Computed values

* TaFeSi (space group No. 62), (100) slab, thickness t = 6.1 Å: DFT (LDA) (remark: doubtful: it includes the strain energy of another functional's geometry) surface energy 4.03 J/m²
* Ti₂RuFe₂IrZn₂ (space group No. 115): DFT-PBEsol net magnetic moment 0.30 μB per atom
* La₂NiRuO₆ (space group No. 14): HISS largest spin moment on one atom 1.762 μB
* Ta₃NbMn₂ (space group No. 123), (110) slab, thickness t = 8.7 Å: SevenNet-l3i5 (machine-learned potential) surface energy 1.82 J/m²
* TiCu₇Al₅ (space group No. 5): DFT-r2SCAN lattice constant a 9.698 Å, lattice constant b 8.435 Å, lattice constant c 4.871 Å
* VCrMnSi (space group No. 216), neutral Cr vacancy (Vac_Cr), 32-atom supercell: OFR2 (remark: doubtful) density of states within about 0.4 eV of the Fermi level 0.522 states/eV per atom, spin polarisation near the Fermi level -76.12 %, net spin moment of the cell 15.98 μB, largest spin moment on one atom 1.761 μB
* orthorhombic SiAs2 (space group Pbam), sheet, 1 layer: GW (G0W0 from r2SCAN) computed smallest direct gap 2.621 eV
* BaFeP (space group No. 129), (100) slab, thickness t = 17.1 Å: DFT-HSE06 work function 2.68 eV
* PdNiF₆ (space group No. 148), (101̄0) slab, thickness t = 5.7 Å: DFT-PBEsol ionization potential 7.85 eV
* ZrTaCSn (space group No. 164): DFT-r2SCAN formation energy -0.66 eV per atom
* Cr₃C (space group No. 62), (001) slab, thickness t = 4.5 Å: r2SCAN+rVV10 work function 4.71 eV
* ZrTaCoSi2 (space group I-4m2), (100) surface, 5.7 Å film: DFT-PBEsol surface energy 2.08 J/m²